{"formula": "(111) face of bare rhodium", "case": "ordered monolayer of the thiol C11H24S (R-SH → RS* + ½ H2, R = undecyl), molecular coverage 4.02 nm⁻², 1 per periodic cell", "xc": "optB88-vdW on rev-vdW-DF2 geometries", "remark": "not checked against measurements", "average reaction energy per adsorbate (uncoated surface and gas as reference, negative = favourable) [eV]": -3.20}
{"formula": "bare (001) facet of the β polymorph of Mo₂N", "case": "ordered monolayer of the thiol C4H10S (R-SH → RS* + ½ H2, R = butyl), molecular coverage 5.54 nm⁻², 1 per periodic cell", "xc": "BEEF-vdW on rev-vdW-DF2 geometries", "remark": "not checked against measurements; r2SCAN+rVV10's magnetism here may be an artefact; the uncoated surface has a lower, rebuilt form", "average reaction energy per adsorbate (uncoated surface and gas as reference, negative = favourable) [eV]": -1.82}
{"formula": "unmodified AlN (10-10) surface", "case": "ordered monolayer of the amine C8H19N (R-NH2 → RNH2*, R = octyl), molecular coverage 3.24 nm⁻², 1 per periodic cell", "xc": "r2SCAN+rVV10 on rev-vdW-DF2 geometries", "remark": "not checked against measurements; protons moved, so the layer isn't quite the equation's product", "average reaction energy per adsorbate (uncoated surface and gas as reference, negative = favourable) [eV]": -3.25}
{"formula": "unmodified RuAl (110) surface", "case": "ordered monolayer of the carboxylic acid C5H10O2 (R-COOH → RCOO* + ½ H2, R = butyl), molecular coverage 3.99 nm⁻², 1 per periodic cell", "xc": "BEEF-vdW on rev-vdW-DF2 geometries", "remark": "not checked against measurements; r2SCAN+rVV10's magnetism here may be an artefact", "average reaction energy per adsorbate (uncoated surface and gas as reference, negative = favourable) [eV]": -1.30, "work function of the bare surface [eV]": 4.90}
{"formula": "bare tetragonal SrTiO3(001), SrO-ended", "case": "ordered monolayer of the phosphonic acid C10H6F17O3P (R-PO(OH)2 → RPO3H* + H*, R = 1H,1H,2H,2H-perfluorodecyl, H* on a surface anion), 2.2 molecules per nm², 2 per cell", "xc": "BEEF-vdW on rev-vdW-DF2 geometries", "remark": "not checked against measurements; protons moved, so the layer isn't quite the equation's product; includes a rearrangement of the surface", "average reaction energy per adsorbate (uncoated surface and gas as reference, negative = favourable) [eV]": -4.00}
{"formula": "bare (1-102) surface of α-Al₂O₃", "case": "ordered monolayer of the amine C6H7N (R-NH2 → RNH2*, R = phenyl), molecular coverage 2.74 nm⁻², 2 per periodic cell", "xc": "r2SCAN+rVV10 on rev-vdW-DF2 geometries", "remark": "not checked against measurements", "average reaction energy per adsorbate (uncoated surface and gas as reference, negative = favourable) [eV]": -2.03}
{"formula": "unmodified TiN (100) surface", "case": "ordered monolayer of the sulfonic acid C18H38O3S (R-SO3H → RSO3* + ½ H2, R = octadecyl), molecular coverage 3.74 nm⁻², 1 per periodic cell", "xc": "rev-vdW-DF2", "remark": "not checked against measurements", "average reaction energy per adsorbate (uncoated surface and gas as reference, negative = favourable) [eV]": -3.95, "area-normalized reaction energy with respect to the uncoated substrate and the vapor (negative values favorable) [eV/nm²]": -14.7, "work function of the bare surface [eV]": 3.20}
{"formula": "bare Al(111)", "case": "ordered monolayer of the phosphonic acid C11H25O3P (R-PO(OH)2 → RPO3H* + ½ H2, R = undecyl), 4.15 molecules per nm², 2 per cell", "xc": "rev-vdW-DF2", "remark": "not checked against measurements; a thicker slab binds a little more weakly", "average reaction energy per adsorbate (uncoated surface and gas as reference, negative = favourable) [eV]": -3.34, "area-normalized reaction energy with respect to the uncoated substrate and the vapor (negative values favorable) [eV/nm²]": -13.9}